Sr2HgBr6 (space group P2_1/c, monoclinic) was studied in r2SCAN+rVV10, where its EFG tensor eigenvalue V_zz for Sr equals -2.93 ×10²¹ V/m², its asymmetry parameter η of the Sr EFG tensor equals 0.23, its magnitude of e²qQ/h at the Sr site equals 21.6 MHz and its highest ν_NQR(Sr) equals 3.58 MHz.
Within DFT (r2SCAN), Ca5Ag2Al (space group I4/mcm, tetragonal) is found to have a L* (CIELAB colour) of 87, an a* coordinate in CIELAB color space of -1, a b* of 1 and a colour coordinate C* (CIELAB) of 1.
CaLa2Ir (space group R-3m, rhombohedral) was studied in DFT (r2SCAN), where its unscreened Drude plasma energy equals 3.17 eV, its ħω of the lowest plasmon equals 10.24 eV, its −ε′/ε″ (633 nm) equals 0.70, its solar absorptance α_s (opaque) equals 44 %, its light transmittance τ_v of a 10 nm layer equals 54 % and its spectral extent of optical hyperbolicity equals 0.00 eV.
Within DFT (r2SCAN), TaRh3Zn2 (space group Cmmm, orthorhombic) (remark: metallic, and in good metals electrons carry most of the heat) is found to have a ratio of bulk to shear moduli (K/G) of 2.78, a longitudinal sound velocity of 5.11 km s⁻¹, a transverse acoustic velocity of 2.52 km s⁻¹, a Debye sound velocity v_D of 2.83 km s⁻¹, a Debye temperature (Θ_D) of 348 K and an amorphous limit of the lattice thermal conductivity of 0.96 W/m-K.
SrLa3Pd8 (space group P3m1, trigonal) was studied in DFT (r2SCAN), where its absorptive part of the interband relative permittivity at 3 eV equals 16 and its absorptive part of the interband relative permittivity at 5 eV equals 7.8.
Within r2SCAN shifted to the HSE06 gap, CdZn3Al8S16 (space group R3m) is found to have a direct-transition absorption onset at α = 1 × 10⁴ cm⁻¹ of 3.61 eV, a computed energy difference ΔE (absorption onset minus band gap) of 0.17 eV, a direct-transition absorption onset at α = 10 × 10⁴ cm⁻¹ of 4.89 eV, a direct-transition absorption coefficient α(589 nm) of 0.00 per μm and an ideal solar cell efficiency for a 0.5 μm thick absorber with direct absorption only of 0.9 %.
Within DFT (r2SCAN), NaYP2S6 (space group P-1, triclinic) is found to have a band gap E_g neglecting spin-orbit coupling (r2SCAN) of 2.92 eV.
Within hybrid DFT (HSE06), BiV3O9 (space group C2221) is found to have a computed E_gap of 4.00 eV.
Within DFT (r2SCAN), Fe3Ru (space group Pmmn, orthorhombic) is found to have a smallest iron–iron separation d_min of 2.42 Å and a shortest Fe–Ru bond length of 2.51 Å.
Within r2SCAN shifted to the HSE06 gap, Li6Nd(BO3)3 (space group P2_1/c, monoclinic) is found to have a static index of refraction (electronic only) of 1.62, a high-frequency dielectric constant of 2.63, an index of refraction at 589 nm of 1.64, a Δn (long-wavelength limit) of 0.058, a birefringence value (Δn) at λ = 589 nm of 0.060 and an Abbe number (ν_d) of 63.
LaRu2Ga2 (space group I4/mmm) was studied in DFT (r2SCAN), where its density ρ equals 8.48 g/cm³.
AgZnRhF6 (space group P-31c, trigonal) was studied in r2SCAN shifted to the HSE06 gap, where its direct-transition absorption onset at α = 1 × 10⁴ cm⁻¹ equals 4.03 eV, its computed energy difference ΔE (absorption onset minus band gap) equals 0.12 eV, its direct-transition absorption onset at α = 10 × 10⁴ cm⁻¹ equals 4.06 eV, its direct-transition absorption coefficient α(589 nm) equals 0.00 per μm and its ideal solar cell efficiency for a 0.5 μm thick absorber with direct absorption only equals 0.0 %.
Within DFT (r2SCAN), YMg2Au4Zn (space group R-3m, rhombohedral) is found to have a V/N of 18.9 A^3/atom.
Within r2SCAN+rVV10, Ag5Br2Cl5 (space group P-1, triclinic) is found to have a shortest Ag–Cl bond length of 2.49 Å and a shortest Ag–Br bond length of 2.62 Å.
Within DFT (r2SCAN), fassinaite (Pb2(CO3)(S2O3)) is found to have a ratio of bulk to shear moduli (K/G) of 2.68, a longitudinal sound velocity of 3.78 km s⁻¹, a transverse acoustic velocity of 1.89 km s⁻¹, a Debye sound velocity v_D of 2.12 km s⁻¹, a Debye temperature (Θ_D) of 255 K and an amorphous limit of the lattice thermal conductivity of 0.69 W/m-K.
antiperovskite Fe3PtN was studied in r2SCAN + SOC, where its magnetization due to electron spin equals 1.80 T. Experimentally, it has a saturation moment per atom of 1.55 μB.
Within DFT (r2SCAN), ScRhAs (space group Pnma) is found to have a plasma frequency of 2.74 eV, an RMS Fermi velocity of 2.50 ×10⁵ m/s, a figure of merit ρ_0λ of 18.9 ×10⁻¹⁶ Ω m², an ω_p,min of 1.87 eV, a ħω_p (max) of 3.15 eV and a ρλ along the most favorable axis of 14.6 ×10⁻¹⁶ Ω m².
Within r2SCAN+rVV10, BiInSe2 (space group R3m) is found to have a 6s-projected electron count per Bi site in the occupied bands of 2.0, a VBM-referenced center of mass of the occupied Bi 6s partial DOS of -10.91 eV, a 6p-projected electron count per Bi site in the occupied bands of 2.3, a 5s-projected electron count per In site in the occupied bands of 1.8, a VBM-referenced center of mass of the occupied In 5s partial DOS of -3.66 eV and a 5p-projected electron count per In site in the occupied bands of 1.1.
Within r2SCAN+U, ZnTi2(PO4)3 (space group R-3c, rhombohedral) is found to have a hydrostatic pressure coefficient of the energy gap of 0.1 meV/GPa, a computed band-gap deformation potential dE_g/d ln V of -0.01 eV, a computed volume deformation potential of the minimum direct band gap of -0.01 eV, a volume scaling exponent of the magnetic moment of 0.47 and a bulk modulus B of 143 GPa.
Within r2SCAN+rVV10, MgRh2Bi4 (space group R-3m, rhombohedral) is found to have a N_4d(E_F) of Rh in states/(eV·Rh atom) of 0.53, a N_6s(E_F) of Bi in states/(eV·Bi atom) of 0.046 and a N_6p(E_F) of Bi in states/(eV·Bi atom) of 0.42.
BaCa3Si10O6N12 (space group P1, triclinic) was studied in DFT (r2SCAN), where its C45 equals 17.8 GPa, its C46 equals -3.7 GPa and its C56 equals -1.0 GPa.
wolframite-type GaNbO4 was studied in r2SCAN shifted to the HSE06 gap, where its static index of refraction (electronic only) equals 2.18, its high-frequency dielectric constant equals 4.76, its index of refraction at 589 nm equals 2.24, its Δn (long-wavelength limit) equals 0.122, its birefringence value (Δn) at λ = 589 nm equals 0.133 and its Abbe number (ν_d) equals 29.
YNiSi2 (space group R-3m, rhombohedral) was studied in DFT (r2SCAN), where its volume-normalized absorption cross section of a small nanosphere in water (400–700 nm) equals 13 μm²/μm³ and its volume-normalized absorption cross section of a small nanosphere in water (700–1350 nm) equals 7.3 μm²/μm³.
AgRuF7 (space group P21/c) was studied in DFT (r2SCAN), where its rigidity modulus equals 6.2 GPa, its elastic modulus equals 16.7 GPa, its transverse contraction ratio equals 0.34, its density ρ equals 4.40 g/cm³, its bulk modulus B equals 16.6 GPa and its universal anisotropy index (5G_V/G_R + K_V/K_R − 6) equals 3.9.